Computed values

RPBE gives substitutional Ru_Ni at the coincidence boundary between NiAl (110) and N-terminated wz-AlN (000-1) (1 solute per 0.93 nm², 8:11 surface unit cell match, twist angle 12.4°, AlN strain 3.7% and -2.7%) (remark: not checked against measurements; an idealized interface, with no sites tried inside the AlN) a minimum segregation energy over all sites, relative to a substitutional site in bulk NiAl (negative if bound) of -0.24 eV.

r²SCAN gives Mg substituting for Ni at the Σ9 (221)[1-10] symmetric tilt grain boundary in CsCl-type NiAl (substituting on the most open Ni site, one solute atom per 0.74 nm²) (remark: not checked against measurements) an impurity segregation energy with respect to a substitutional lattice site in bulk NiAl (negative if bound) of -0.34 eV.

RPBE gives Ta substituting for Ni at the coincidence interface of NiAl(110) with bcc Ta(110) (one solute atom per 0.70 nm², with Ta strained 0.1% and 0.1% to fit a 2:3 surface-cell match at 0° rotation) (remark: not checked against measurements; an idealized interface, with no sites tried inside the Ta) a minimum segregation energy over all sites, relative to a substitutional site in bulk NiAl (negative if bound) of -1.04 eV.